DFT results

Al1 La2 O1 Y1 in P4/mmm was studied in r2SCAN, where its nearest-neighbour bond length d(Y–O) equals 2.36 Å, its nearest-neighbour bond length d(La–O) equals 2.53 Å and its nearest-neighbour bond length d(La–Al) equals 3.46 Å. Within r²SCAN+rVV10, Ac1 K3 La2 S6 in C2/m is found to have a nearest-neighbour bond length d(La–S) of 2.92 Å, a nearest-neighbour bond length d(Ac–S) of 2.98 Å and a nearest-neighbour bond length d(K–S) of 3.20 Å. Ag3 In4 Sr2 Zn1 in P-4m2 was studied in r2SCAN, where its nearest-neighbour bond length d(Ag–In) equals 2.73 Å, its nearest-neighbour bond length d(Zn–In) equals 2.74 Å and its nearest-neighbour bond length d(Sr–In) equals 3.57 Å. NiCu in Cmmm was studied in r2SCAN, where its minimum Cu–Cu interatomic distance equals 2.43 Å and its minimum Ni–Ni interatomic distance equals 2.43 Å. Within r2SCAN, Y4Ru3Ag in P4/mmm is found to have a nearest-neighbour bond length d(Y–Ru) of 2.94 Å and a nearest-neighbour bond length d(Y–Ag) of 3.02 Å. Within r2SCAN, Al2 Ge1 O6 Pb1 in C2/c is found to have a nearest-neighbour bond length d(Ge–O) of 1.73 Å, a nearest-neighbour bond length d(Al–O) of 1.75 Å and a nearest-neighbour bond length d(Pb–O) of 2.53 Å. Within r2SCAN, As1 Rh5 Ti1 in P4/mmm is found to have a nearest-neighbour bond length d(Rh–As) of 2.46 Å, a minimum Rh–Rh interatomic distance of 2.70 Å and a nearest-neighbour bond length d(Ti–Rh) of 2.70 Å. Within r2SCAN, Ag6 Hf1 Zr1 in Pmm2 is found to have a minimum Ag–Ag interatomic distance of 2.86 Å, a nearest-neighbour bond length d(Hf–Ag) of 2.88 Å and a nearest-neighbour bond length d(Zr–Ag) of 2.89 Å. C8H10F3N3O4 in P1 was studied in r²SCAN+rVV10, where its nearest-neighbour bond length d(H–N) equals 1.04 Å, its nearest-neighbour bond length d(C–H) equals 1.07 Å, its nearest-neighbour bond length d(C–O) equals 1.23 Å, its nearest-neighbour bond length d(C–F) equals 1.34 Å and its minimum C–C interatomic distance equals 1.36 Å. Within r2SCAN, Ag1 K1 O4 S1 in P31c is found to have a nearest-neighbour bond length d(S–O) of 1.47 Å, a nearest-neighbour bond length d(Ag–O) of 2.32 Å and a nearest-neighbour bond length d(K–O) of 2.82 Å. Ca1 O20 P7 Y1 in C2/c was studied in r2SCAN, where its nearest-neighbour bond length d(P–O) equals 1.46 Å, its nearest-neighbour bond length d(Y–O) equals 2.23 Å and its nearest-neighbour bond length d(Ca–O) equals 2.29 Å. Within r2SCAN, Na2 Nb1 O6 Re1 in P2_1/c is found to have a nearest-neighbour bond length d(Re–O) of 1.93 Å, a nearest-neighbour bond length d(Nb–O) of 1.98 Å and a nearest-neighbour bond length d(Na–O) of 2.46 Å. C1 Ni2 Si1 Y2 in Immm was studied in r2SCAN, where its nearest-neighbour bond length d(Ni–C) equals 1.79 Å, its nearest-neighbour bond length d(Ni–Si) equals 2.29 Å and its nearest-neighbour bond length d(Y–C) equals 2.53 Å. NaZnInF4 in P21/m was studied in r2SCAN, where its nearest-neighbour bond length d(Zn–F) equals 1.90 Å, its nearest-neighbour bond length d(In–F) equals 2.02 Å and its nearest-neighbour bond length d(Na–F) equals 2.22 Å. Within r2SCAN, Cu2 La3 Zn1 in P4/mmm is found to have a nearest-neighbour bond length d(La–Cu) of 3.16 Å and a nearest-neighbour bond length d(La–Zn) of 3.23 Å. Within r2SCAN, Ni4 Y3 in Cmcm is found to have a minimum Ni–Ni interatomic distance of 2.40 Å and a nearest-neighbour bond length d(Y–Ni) of 2.79 Å. Sc6AsP3 in P21/m was studied in r2SCAN, where its nearest-neighbour bond length d(Sc–P) equals 2.52 Å and its nearest-neighbour bond length d(Sc–As) equals 2.79 Å. Within r2SCAN, Ag3Ga4 in C2/m is found to have a minimum Ga–Ga interatomic distance of 2.48 Å and a nearest-neighbour bond length d(Ag–Ga) of 2.62 Å. Ga1 Sr4 Zn1 in P4/mmm was studied in r²SCAN+rVV10, where its nearest-neighbour bond length d(Sr–Ga) equals 3.33 Å and its nearest-neighbour bond length d(Sr–Zn) equals 3.34 Å. CdGaON in Pca21 was studied in r2SCAN, where its nearest-neighbour bond length d(Ga–N) equals 1.92 Å, its nearest-neighbour bond length d(Ga–O) equals 1.92 Å and its nearest-neighbour bond length d(Cd–N) equals 2.19 Å. Within r2SCAN, Nb3Ru4In in R-3m is found to have a nearest-neighbour bond length d(Nb–Ru) of 2.66 Å and a nearest-neighbour bond length d(Ru–In) of 2.78 Å. Within r2SCAN, In3 Rh2 Zr2 in C2/m is found to have a nearest-neighbour bond length d(Rh–In) of 2.68 Å and a nearest-neighbour bond length d(Zr–Rh) of 2.71 Å. Within r²SCAN+U, Ag3 Co4 O12 Sr1 in Im-3 is found to have a nearest-neighbour bond length d(Co–O) of 1.95 Å, a nearest-neighbour bond length d(Ag–O) of 2.02 Å and a nearest-neighbour bond length d(Sr–O) of 2.63 Å. Co8 Ru1 Se8 in Fm-3m was studied in r2SCAN, where its nearest-neighbour bond length d(Co–Se) equals 2.32 Å and its nearest-neighbour bond length d(Ru–Se) equals 2.48 Å. Within r2SCAN, Cu1 Ga3 Yb1 in C2/m is found to have a nearest-neighbour bond length d(Cu–Ga) of 2.34 Å and a nearest-neighbour bond length d(Yb–Ga) of 3.08 Å. In1 Ir2 Zr2 in P4/mbm was studied in r2SCAN, where its nearest-neighbour bond length d(Zr–Ir) equals 2.73 Å and its nearest-neighbour bond length d(Ir–In) equals 3.01 Å. Rb2CoNp3O12 in P1 was studied in r²SCAN+U, where its nearest-neighbour bond length d(Co–O) equals 1.83 Å, its nearest-neighbour bond length d(Np–O) equals 1.86 Å and its nearest-neighbour bond length d(Rb–O) equals 3.10 Å. Pd1 Se8 V4 in F-43m was studied in r2SCAN, where its nearest-neighbour bond length d(V–Se) equals 2.45 Å and its nearest-neighbour bond length d(Pd–Se) equals 2.46 Å. Hf1 Ir1 Mn1 Rh1 in F-43m was studied in r2SCAN, where its nearest-neighbour bond length d(Hf–Ir) equals 2.74 Å, its nearest-neighbour bond length d(Hf–Rh) equals 2.74 Å and its nearest-neighbour bond length d(Mn–Rh) equals 2.74 Å. Within r2SCAN, La5 Mg4 Y1 in P4/mmm is found to have a nearest-neighbour bond length d(La–Mg) of 3.44 Å and a nearest-neighbour bond length d(La–Y) of 3.67 Å. Within r2SCAN, Al2 Co1 S4 in Fd-3m is found to have a nearest-neighbour bond length d(Co–S) of 2.30 Å and a nearest-neighbour bond length d(Al–S) of 2.41 Å. Bi2 In2 Sr1 in Cmcm was studied in r²SCAN+rVV10, where its nearest-neighbour bond length d(In–Bi) equals 3.21 Å, its minimum Bi–Bi interatomic distance equals 3.28 Å, its minimum In–In interatomic distance equals 3.28 Å and its nearest-neighbour bond length d(Sr–Bi) equals 3.43 Å.